Calculated properties

## Co₃PtPd (space group R3m), (11-20) face, 5.3 Å thin film
optPBE-vdW results
electronic density of states near the Fermi level (within about 0.2 eV): 1.151 states/eV per atom
spin polarization near EF: -78.44 %
maximum atom-resolved spin moment: 1.989 μ_B

## YNi₂CuGa₄ (space group R-3m)
r2SCAN meta-GGA results
electronic density of states near the Fermi level (within about 0.2 eV): 0.420 states/eV per atom

## Rh₄Ni (space group Immm), (001) face, 13.2 Å thin film
HSE06 hybrid DFT results
electronic density of states near the Fermi level (within about 0.2 eV): 1.087 states/eV per atom

## LiMoOsAl (space group F-43m)
MS-PBEl results
electronic density of states near the Fermi level (within about 0.2 eV): 0.114 states/eV per atom

## TiPdGe (space group P-6m2), (11-20) face, 10.6 Å thin film
r2SCAN meta-GGA results
electronic density of states near the Fermi level (within about 0.2 eV): 0.606 states/eV per atom

## AgSn (space group I4/m), (101) surface, 8.9 Å film
N12 results
electronic density of states near the Fermi level (within about 0.2 eV): 0.417 states/eV per atom

## FeRh2Al8, (001) film, about 11 Å thick (on the ordered crystal's own axes)
vdW-DF-C09 results
remark: not the ground state
electronic density of states near the Fermi level (within about 0.2 eV): 0.297 states/eV per atom
maximum atom-resolved spin moment: 0.760 μ_B

## La₃RhNi₂Sn₃, (10-10) slab, ~13 Å thick, indexed on the ordered crystal's axes
HSE06 hybrid DFT results
electronic density of states near the Fermi level (within about 0.2 eV): 0.356 states/eV per atom

## La4Zn3Ga (space group R-3m), (11-20) surface, 13.1 Å film
HISS results
electronic density of states near the Fermi level (within about 0.2 eV): 0.708 states/eV per atom

## Ag₈Cu (space group P-1)
HSE06 hybrid DFT results
electronic density of states near the Fermi level (within about 0.2 eV): 0.217 states/eV per atom

## ZrCoBC (space group P4/nmm), (100) surface, 6.7 Å film
DFT (PBEsol) results
electronic density of states near the Fermi level (within about 0.2 eV): 0.565 states/eV per atom

## IrB, (100) slab, t ≈ 8 Å, outermost Ir atoms replaced with Rh
TM results
electronic density of states near the Fermi level (within about 0.2 eV): 0.550 states/eV per atom

## SrCuGe (space group P6₃/mmc), (11-20) face, 4.1 Å thin film
r2SCAN meta-GGA results
electronic density of states near the Fermi level (within about 0.2 eV): 1.143 states/eV per atom

## Li₂BaMg₂Si₂ (space group R-3m), (10-10) face, 5.2 Å thin film
r2SCAN meta-GGA results
electronic density of states near the Fermi level (within about 0.2 eV): 0.353 states/eV per atom

## V₄W₅ (space group C2/m), (010) face, 8.6 Å thin film
r2SCAN meta-GGA results
electronic density of states near the Fermi level (within about 0.2 eV): 0.875 states/eV per atom

## ZrTa₂Si₂ (space group P4/mbm)
SOGGA results
electronic density of states near the Fermi level (within about 0.2 eV): 0.246 states/eV per atom